Calculated properties

r²SCAN+rVV10 gives alpha-AgGaO2 (R-3m) a crystallographic density Dx of 7.35 g cm⁻³ and a cohesive energy per atom of 4.44 eV atom⁻¹.
r²SCAN+rVV10 predicts that Ba2IrTaO6 (Fm-3m) has a crystallographic density Dx of 9.33 g cm⁻³, a decomposition energy ΔEd (compound minus competing phases) of 8 meV per atom and a cohesive energy per atom of 6.49 eV atom⁻¹.
r²SCAN+rVV10 gives RuMg2Y2 (I4/mmm, no. 139) a crystallographic density Dx of 4.60 g cm⁻³, a decomposition energy ΔEd (compound minus competing phases) of -8 meV per atom, a cohesive energy per atom of 4.04 eV atom⁻¹ and an electronic density of states at the Fermi level N(EF) of 0.48 per eV per atom.
r²SCAN predicts that K2PdH5 (P4/mmm) has a crystallographic density Dx of 2.51 g cm⁻³, a decomposition energy ΔEd (compound minus competing phases) of 28 meV per atom, a cohesive energy per atom of 2.48 eV atom⁻¹ and an electronic density of states at the Fermi level N(EF) of 0.08 per eV per atom.
r²SCAN gives NbBaO2N (Pmc2_1, no. 26) a crystallographic density Dx of 6.35 g cm⁻³, a decomposition energy ΔEd (compound minus competing phases) of -49 meV per atom and a cohesive energy per atom of 6.33 eV atom⁻¹.
r²SCAN predicts that CdAgNaAs2 (I-4m2, no. 119) has a crystallographic density Dx of 5.78 g cm⁻³, a cohesive energy per atom of 2.35 eV atom⁻¹ and an electronic density of states at the Fermi level N(EF) of 0.204 per eV per atom.
r²SCAN predicts that AlKO2 (I-42d, no. 122) has a crystallographic density Dx of 2.84 g cm⁻³, a decomposition energy ΔEd (compound minus competing phases) of -146 meV per atom and a cohesive energy per atom of 5.34 eV atom⁻¹.
r²SCAN+rVV10 predicts that perovskite MgKH3 has a crystallographic density Dx of 1.75 g cm⁻³ and a cohesive energy per atom of 2.33 eV atom⁻¹.
r²SCAN+rVV10 predicts that NaSbF6 (Fm-3m, no. 225) has a crystallographic density Dx of 3.05 g cm⁻³, a decomposition energy ΔEd (compound minus competing phases) of 21 meV per atom and a cohesive energy per atom of 3.89 eV atom⁻¹.
r²SCAN+rVV10 gives Pb2Tl3K3 (R-3m, no. 166) a crystallographic density Dx of 6.77 g cm⁻³, a decomposition energy ΔEd (compound minus competing phases) of 153 meV per atom, a cohesive energy per atom of 2.09 eV atom⁻¹ and an electronic density of states at the Fermi level N(EF) of 0.58 per eV per atom.
r²SCAN+D4 gives Bi2GeTe3 (P4/mmm, no. 123) a crystallographic density Dx of 7.48 g cm⁻³, a decomposition energy ΔEd (compound minus competing phases) of 175 meV per atom and an electronic density of states at the Fermi level N(EF) of 0.31 per eV per atom.
r²SCAN+rVV10 gives CaMgTe2 (R-3m) a crystallographic density Dx of 4.59 g cm⁻³, a decomposition energy ΔEd (compound minus competing phases) of 34 meV per atom and a cohesive energy per atom of 3.70 eV atom⁻¹.